Relaxed structures from a DFT study of Cd on Al's site at the P core of the 30° Shockley partial in AlP (F-43m)

They can include metastable forms and reference structures, such as a clean host or a free molecule. Learned potentials proposed many of the starting structures, and made any amorphous part.

The defect in the dipole's cell (Al287CdP288, charge -1), relaxed in r2SCAN:
576
Lattice="20.7067 -18.9869 0.9243 19.6401 18.9869 -0.847 0 0 15.4947" pbc="T T T"
P 12.066 9.083 -0.362
Al 27.742 9.868 -0.306
P 16.602 5.924 -0.2
P 23.322 5.912 -0.171
Al 18.843 6.704 -0.168
Al 25.552 6.698 -0.226
P 18.815 9.072 -0.182
P 25.52 9.065 -0.23
Al 14.318 9.865 -0.246
Al 21.052 9.856 -0.178
P 14.345 12.241 -0.223
Al 23.281 13.009 -0.174
Al 23.39 3.543 -0.116
Al 16.668 3.557 -0.134
P 21.05 12.223 -0.143
Al 16.595 13.029 -0.15
P 16.658 15.401 -0.063
P 23.296 15.369 -0.101
Al 14.713 0.406 0.022
Al 21.28 0.386 0.026
Al 18.91 16.206 -0.041
P 12.566 -0.441 0.096
Al 25.948 -2.759 0.217
Al 12.548 -2.816 0.259
P 28.295 -6.701 0.37
Al 10.363 -6.099 0.431
P 10.403 -3.786 0.423
P 30.56 -3.471 0.36
Al 30.54 -5.865 0.457
P 8.1 -6.767 0.571
Al 5.872 -2.813 0.654
P 5.895 -0.48 0.715
Al 32.831 -2.721 0.792
Al 3.793 0.406 0.908
P 39.802 -0.406 1.029
Al 37.586 0.394 1.09
P 33 -0.366 1.177
P 4.107 2.77 1.173
Al 6.388 3.559 1.269
P 6.417 5.942 1.323
Al 33.315 3.614 1.416
P 9.335 -0.64 1.523
P 33.354 5.976 1.454
Al 8.681 6.691 1.505
P 11.029 2.715 1.622
P 31.087 2.92 1.571
P 13.219 5.922 1.65
Al 28.886 6.757 1.598
P 28.871 9.115 1.614
Al 10.942 9.904 1.552
Al 13.261 3.547 1.722
P 26.675 5.924 1.705
Al 15.464 6.707 1.725
P 15.451 9.08 1.702
Al 24.406 9.858 1.716
P 24.4 12.224 1.747
P 17.798 2.761 1.825
P 24.512 2.756 1.826
Al 20.033 3.546 1.835
Al 26.734 3.551 1.76
P 19.967 5.915 1.776
Al 22.203 6.701 1.766
P 22.173 9.07 1.755
Al 17.695 9.865 1.753
P 17.709 12.238 1.788
Al 19.95 13.03 1.804
P 29.003 -0.419 1.85
Al 11.374 0.372 1.945
Al 24.647 0.388 1.935
P 20.003 15.402 1.888
Al 22.245 16.208 1.866
P 15.723 -0.396 2.024
P 22.423 -0.406 1.966
Al 17.943 0.395 1.98
P 18.093 -16.216 2.129
Al 20.329 -15.42 2.095
P 20.327 -3.56 2.101
Al 15.846 -2.766 2.127
Al 22.562 -2.773 2.106
P 20.394 -13.045 2.169
Al 22.638 -12.259 2.181
Al 15.941 -12.237 2.225
P 15.943 -9.869 2.247
P 22.657 -9.882 2.204
Al 18.175 -9.085 2.204
Al 24.901 -9.093 2.247
P 18.152 -6.715 2.185
P 24.892 -6.719 2.216
Al 20.386 -5.93 2.17
P 13.63 -3.569 2.221
P 27.095 -3.557 2.191
Al 29.336 -2.732 2.228
Al 31.062 0.645 2.171
Al 13.672 -5.94 2.262
Al 27.137 -5.926 2.284
Al 9.231 -2.895 2.261
P 29.41 -9.903 2.382
Al 11.47 -9.111 2.375
P 11.455 -6.752 2.402
P 31.669 -6.692 2.424
Al 6.983 -5.957 2.516
Al 33.929 -5.934 2.628
P 6.994 -3.597 2.567
P 33.982 -3.562 2.712
Cd 7.262 0.42 2.668
Al 36.252 -2.78 2.805
P 2.756 -0.405 2.873
Al 0.547 0.399 2.924
P 36.462 -0.413 3.003
Al 34.243 0.364 3.1
P 7.567 2.877 3.208
P 34.392 2.756 3.318
Al 32.241 6.744 3.411
Al 9.824 3.508 3.491
Al 30.033 3.679 3.543
P 9.844 5.9 3.47
P 29.995 6.028 3.529
P 12.076 9.1 3.512
Al 12.077 6.716 3.565
Al 25.556 6.711 3.645
P 25.527 9.079 3.643
Al 14.324 9.879 3.628
Al 27.753 9.885 3.561
P 14.405 2.757 3.698
P 27.855 2.757 3.687
Al 16.652 3.543 3.744
P 16.595 5.914 3.676
P 23.327 5.917 3.7
Al 18.838 6.701 3.707
P 18.817 9.072 3.692
Al 21.056 9.861 3.696
P 21.064 12.232 3.73
P 14.341 12.254 3.653
Al 16.591 13.034 3.727
Al 23.299 13.026 3.699
Al 27.963 0.37 3.821
P 21.164 2.756 3.78
Al 23.39 3.547 3.755
P 16.644 15.405 3.819
P 23.349 15.395 3.776
Al 18.894 16.207 3.836
P 19.087 -0.404 3.909
P 25.739 -0.406 3.902
Al 14.53 0.395 3.926
Al 21.303 0.389 3.892
P 21.437 -16.212 4.024
Al 23.694 -15.424 4.036
Al 19.202 -2.772 4.029
P 12.274 -0.405 4.035
Al 16.975 -15.425 4.078
P 17.042 -13.046 4.147
P 23.757 -13.045 4.119
Al 19.276 -12.254 4.112
P 19.291 -9.879 4.138
Al 21.531 -9.092 4.137
P 21.513 -6.719 4.115
Al 17.032 -5.932 4.123
Al 23.754 -5.933 4.14
P 16.978 -3.563 4.059
P 23.698 -3.563 4.064
Al 12.482 -2.77 4.141
Al 25.939 -2.766 4.097
Al 26.008 -12.253 4.184
P 26.035 -9.872 4.197
Al 14.828 -9.091 4.195
P 14.806 -6.725 4.182
P 28.299 -6.695 4.244
P 30.573 -3.458 4.23
P 12.604 -9.887 4.28
Al 28.287 -9.084 4.296
Al 10.304 -5.912 4.319
Al 30.545 -5.858 4.33
P 10.25 -3.508 4.32
P 8.094 -6.738 4.437
Al 5.946 -2.781 4.571
Al 32.866 -2.749 4.654
P 6.131 -0.444 4.777
Al 3.941 0.39 4.806
Al 31.124 0.644 4.763
P 39.747 -0.404 4.911
Al 37.533 0.397 4.977
P 4.123 2.771 5.04
P 33.191 -0.427 5.069
Al 6.388 3.583 5.11
P 6.422 5.957 5.217
Al 33.338 3.619 5.28
P 33.363 5.98 5.33
Al 8.686 6.699 5.371
Al 10.943 9.908 5.426
P 10.985 2.697 5.513
P 31.13 2.9 5.456
P 13.207 5.905 5.527
Al 28.881 6.766 5.479
P 28.868 9.122 5.486
Al 13.241 3.524 5.608
Al 26.725 3.555 5.61
P 19.968 5.914 5.649
P 26.671 5.927 5.575
Al 15.456 6.698 5.6
Al 22.203 6.699 5.638
P 15.447 9.073 5.574
P 22.171 9.067 5.629
Al 17.693 9.861 5.626
Al 24.404 9.851 5.59
P 24.393 12.216 5.625
P 17.802 2.76 5.695
P 24.504 2.757 5.696
Al 20.036 3.545 5.707
P 17.71 12.234 5.659
Al 19.951 13.029 5.674
Al 22.241 16.213 5.724
P 15.738 -0.405 5.831
P 22.403 -0.409 5.849
P 29.182 -0.355 5.754
Al 17.953 0.393 5.819
Al 24.619 0.388 5.82
P 20.003 15.401 5.753
P 18.079 -16.215 6.002
Al 20.318 -15.418 5.966
P 20.39 -13.042 6.042
Al 20.386 -5.931 6.047
P 20.325 -3.562 5.98
Al 15.848 -2.773 5.982
Al 22.558 -2.775 5.983
Al 22.634 -12.251 6.053
Al 15.947 -12.235 6.098
P 15.946 -9.866 6.125
P 22.658 -9.875 6.077
Al 18.177 -9.085 6.08
Al 24.903 -9.085 6.123
P 18.152 -6.715 6.064
P 24.9 -6.71 6.091
Al 13.678 -5.948 6.118
P 13.633 -3.58 6.051
P 27.119 -3.536 6.062
Al 29.365 -2.696 6.101
Al 11.219 0.38 6.051
Al 11.469 -9.114 6.213
P 11.457 -6.754 6.202
Al 27.148 -5.912 6.158
P 29.412 -9.898 6.257
P 31.667 -6.689 6.3
Al 6.983 -5.998 6.404
Al 9.189 -2.888 6.389
Al 33.926 -5.931 6.512
P 6.978 -3.647 6.487
P 33.971 -3.559 6.61
Al 36.239 -2.772 6.69
P 2.736 -0.396 6.7
Al 0.533 0.406 6.768
Al 7.077 0.405 6.752
P 36.424 -0.403 6.915
Al 34.205 0.415 7.035
P 9.189 -0.579 7.082
P 7.496 2.75 7.067
P 34.396 2.786 7.203
P 9.809 5.872 7.344
Al 32.236 6.753 7.28
Al 9.79 3.477 7.375
Al 30.01 3.632 7.391
P 30.001 5.994 7.391
Al 12.057 6.695 7.438
P 12.065 9.084 7.385
Al 27.746 9.863 7.44
P 16.602 5.923 7.549
Al 25.552 6.698 7.521
P 25.521 9.065 7.518
Al 14.318 9.866 7.501
P 14.345 12.241 7.525
Al 27.987 0.416 7.638
P 14.431 2.759 7.567
P 27.824 2.78 7.551
Al 23.39 3.543 7.631
Al 16.667 3.555 7.614
P 23.322 5.912 7.576
Al 18.843 6.705 7.58
P 18.817 9.074 7.566
Al 21.055 9.86 7.57
P 21.056 12.23 7.605
Al 16.595 13.029 7.598
Al 23.289 13.019 7.573
P 23.308 15.389 7.649
P 25.767 -0.397 7.749
P 21.161 2.754 7.656
P 16.656 15.401 7.686
Al 18.907 16.207 7.708
P 19.053 -0.401 7.787
Al 14.688 0.402 7.776
Al 21.28 0.385 7.772
P 21.434 -16.207 7.892
Al 23.689 -15.416 7.895
P 16.962 -3.558 7.933
P 23.707 -3.558 7.935
Al 19.19 -2.769 7.903
P 12.525 -0.444 7.856
Al 16.983 -15.418 7.959
P 17.045 -13.042 8.023
P 23.753 -13.039 7.989
Al 19.278 -12.252 7.988
P 19.295 -9.878 8.012
Al 21.533 -9.091 8.012
P 21.518 -6.718 7.989
Al 17.023 -5.929 7.997
Al 23.758 -5.929 8.013
Al 12.552 -2.819 8.008
Al 25.948 -2.759 7.964
Al 26.002 -12.247 8.064
P 26.032 -9.869 8.077
Al 14.818 -9.087 8.068
P 14.793 -6.718 8.058
P 28.295 -6.699 8.12
P 30.56 -3.47 8.109
P 12.586 -9.866 8.15
Al 28.285 -9.087 8.172
Al 10.361 -6.08 8.185
Al 30.541 -5.864 8.206
P 10.395 -3.755 8.182
P 8.105 -6.772 8.317
Al 5.886 -2.796 8.43
Al 32.83 -2.721 8.54
P 5.923 -0.418 8.612
Al 3.767 0.424 8.685
P 39.792 -0.405 8.786
Al 37.578 0.396 8.841
P 32.999 -0.365 8.922
P 4.085 2.783 8.919
Al 6.364 3.55 8.991
P 6.417 5.927 9.086
Al 33.315 3.613 9.162
P 33.354 5.975 9.199
P 31.087 2.92 9.318
Al 8.679 6.686 9.252
Al 28.887 6.752 9.344
Al 10.94 9.899 9.301
P 9.251 -0.597 9.358
P 11.028 2.714 9.36
P 13.214 5.918 9.396
P 15.448 9.078 9.449
P 28.874 9.109 9.359
Al 13.266 3.545 9.47
Al 26.734 3.55 9.507
P 19.967 5.915 9.523
P 26.675 5.922 9.452
Al 15.462 6.705 9.473
Al 22.202 6.701 9.513
P 22.172 9.07 9.503
Al 17.694 9.864 9.501
Al 24.406 9.855 9.463
P 17.709 12.237 9.536
P 24.398 12.223 9.494
P 29.002 -0.419 9.598
P 17.798 2.76 9.571
P 24.512 2.756 9.573
Al 20.033 3.546 9.582
Al 19.95 13.029 9.552
P 20.001 15.401 9.636
Al 22.24 16.207 9.615
P 22.424 -0.406 9.711
Al 11.357 0.38 9.717
Al 17.943 0.394 9.723
Al 24.648 0.387 9.681
Al 20.324 -15.417 9.843
P 20.328 -3.561 9.847
P 15.723 -0.4 9.764
P 18.089 -16.215 9.878
P 20.39 -13.043 9.918
Al 22.633 -12.256 9.93
P 18.153 -6.716 9.931
Al 20.387 -5.93 9.917
P 27.094 -3.556 9.94
Al 15.852 -2.77 9.872
Al 22.562 -2.773 9.852
Al 31.061 0.645 9.918
Al 15.941 -12.238 9.97
P 15.944 -9.87 9.993
P 22.655 -9.88 9.954
Al 18.175 -9.086 9.95
Al 24.898 -9.089 10.001
P 24.89 -6.716 9.968
Al 13.678 -5.946 10.008
Al 27.136 -5.926 10.033
P 13.637 -3.575 9.964
Al 9.225 -2.905 10.037
Al 29.335 -2.732 9.976
P 29.407 -9.909 10.132
Al 11.473 -9.116 10.117
P 11.46 -6.756 10.142
P 31.667 -6.697 10.173
Al 6.986 -5.985 10.262
P 7.001 -3.624 10.314
Al 33.927 -5.937 10.375
Al 7.243 0.391 10.392
P 33.978 -3.565 10.46
Al 36.247 -2.781 10.553
P 2.74 -0.406 10.633
Al 0.53 0.402 10.681
P 36.452 -0.414 10.752
Al 34.235 0.365 10.848
P 7.544 2.716 10.914
P 34.389 2.757 11.066
Al 9.826 3.457 11.239
P 9.818 5.856 11.216
Al 32.242 6.74 11.156
Al 30.033 3.677 11.29
P 29.995 6.026 11.277
Al 12.061 6.69 11.313
P 12.065 9.08 11.26
Al 27.756 9.873 11.308
P 14.408 2.753 11.444
P 27.855 2.757 11.435
P 16.595 5.914 11.423
P 23.327 5.916 11.447
Al 25.556 6.708 11.392
P 18.818 9.073 11.439
P 25.527 9.076 11.389
Al 14.315 9.868 11.375
Al 21.057 9.863 11.444
P 14.336 12.246 11.4
Al 23.305 13.03 11.448
P 21.165 2.756 11.527
Al 16.656 3.543 11.491
Al 23.39 3.547 11.502
Al 18.838 6.701 11.454
P 21.068 12.236 11.477
Al 16.586 13.029 11.474
P 23.359 15.406 11.522
P 25.738 -0.406 11.649
Al 21.306 0.389 11.637
Al 27.962 0.37 11.569
P 16.639 15.401 11.565
Al 18.887 16.204 11.583
P 19.091 -0.405 11.651
Al 14.543 0.391 11.669
P 21.431 -16.21 11.775
Al 16.972 -15.423 11.827
Al 23.684 -15.42 11.79
P 16.981 -3.565 11.805
P 23.697 -3.561 11.812
Al 19.204 -2.772 11.776
Al 25.938 -2.765 11.845
P 12.292 -0.415 11.773
P 17.039 -13.045 11.895
P 23.752 -13.044 11.87
Al 19.272 -12.253 11.861
Al 26.003 -12.26 11.938
P 19.289 -9.878 11.887
P 26.033 -9.879 11.947
Al 14.829 -9.094 11.941
Al 21.527 -9.091 11.886
P 14.809 -6.728 11.929
P 21.511 -6.718 11.864
Al 17.034 -5.934 11.87
Al 23.752 -5.93 11.889
Al 12.495 -2.782 11.886
P 12.606 -9.892 12.023
Al 28.285 -9.089 12.046
P 28.297 -6.699 11.992
P 30.571 -3.461 11.978
Al 10.312 -5.933 12.063
Al 30.544 -5.862 12.078
P 10.267 -3.533 12.064
P 8.101 -6.753 12.182
Al 5.965 -2.795 12.298
Al 32.864 -2.75 12.403
P 6.233 -0.422 12.389
Al 3.965 0.384 12.533
Al 31.122 0.644 12.511
P 39.729 -0.407 12.657
Al 37.52 0.398 12.724
P 33.188 -0.428 12.818
P 4.124 2.758 12.786
Al 6.392 3.528 12.861
P 6.429 5.912 12.947
Al 33.337 3.62 13.029
P 33.361 5.981 13.079
Al 8.684 6.681 13.123
P 31.128 2.9 13.204
Al 28.881 6.764 13.228
P 28.869 9.119 13.237
Al 10.94 9.899 13.173
P 10.989 2.682 13.261
P 13.203 5.9 13.275
P 26.67 5.926 13.322
Al 15.454 6.696 13.346
P 15.445 9.071 13.32
Al 24.403 9.848 13.336
P 17.805 2.76 13.442
P 24.504 2.757 13.443
Al 13.244 3.52 13.354
Al 26.724 3.554 13.358
P 19.969 5.914 13.395
Al 22.204 6.698 13.384
P 22.17 9.066 13.376
Al 17.691 9.86 13.373
P 17.709 12.232 13.405
P 24.393 12.212 13.372
Al 19.95 13.027 13.421
P 29.18 -0.356 13.501
Al 20.038 3.546 13.454
P 20.002 15.399 13.497
Al 22.241 16.211 13.473
P 15.754 -0.406 13.571
P 22.402 -0.408 13.597
Al 17.964 0.394 13.563
Al 24.618 0.388 13.567
Al 20.315 -15.416 13.719
P 20.324 -3.561 13.729
Al 15.852 -2.774 13.729
Al 22.557 -2.773 13.731
P 18.076 -16.214 13.751
P 20.387 -13.041 13.791
Al 22.629 -12.252 13.805
Al 15.945 -12.234 13.847
P 22.656 -9.876 13.825
Al 18.175 -9.084 13.829
P 18.15 -6.714 13.813
P 24.898 -6.709 13.837
Al 20.384 -5.93 13.795
P 13.638 -3.583 13.8
P 27.118 -3.536 13.81
Al 29.364 -2.697 13.849
Al 11.248 0.361 13.788
P 15.944 -9.866 13.875
Al 24.901 -9.084 13.87
P 11.464 -6.77 13.946
Al 13.68 -5.952 13.865
Al 27.146 -5.912 13.905
P 29.409 -9.912 14.003
Al 11.473 -9.125 13.958
P 31.665 -6.696 14.046
Al 6.984 -6.006 14.143
Al 9.206 -2.916 14.123
P 6.986 -3.659 14.215
Al 33.924 -5.935 14.259
P 33.969 -3.562 14.357
Al 36.237 -2.774 14.438
P 2.739 -0.398 14.417
Al 0.536 0.404 14.497
Al 7.132 0.387 14.466
P 36.421 -0.404 14.665
P 9.242 -0.613 14.774
Al 34.203 0.415 14.784
P 7.508 2.734 14.819
P 34.395 2.787 14.951
Al 32.235 6.754 15.031
Al 9.8 3.467 15.131
Al 30.009 3.632 15.141
P 9.811 5.864 15.093
P 30 5.995 15.141
Al 12.057 6.693 15.188
P 14.434 2.762 15.315
P 27.824 2.78 15.299
Al 27.986 0.416 15.386
P 21.161 2.754 15.404
P 19.054 -0.4 15.537
P 25.766 -0.397 15.497
P 21.44 -16.21 15.637
Al 16.982 -15.417 15.709
Al 23.7 -15.427 15.657
P 23.756 -13.048 15.732
Al 19.277 -12.252 15.738
P 21.517 -6.717 15.737
Al 17.021 -5.927 15.747
P 16.96 -3.556 15.684
P 23.706 -3.558 15.683
Al 19.189 -2.768 15.652
P 17.044 -13.041 15.771
Al 26.006 -12.259 15.798
P 19.294 -9.877 15.761
P 26.033 -9.877 15.812
Al 14.816 -9.086 15.818
Al 21.532 -9.09 15.76
P 14.791 -6.716 15.809
Al 23.757 -5.929 15.761
P 12.584 -9.865 15.902
Al 28.285 -9.09 15.916
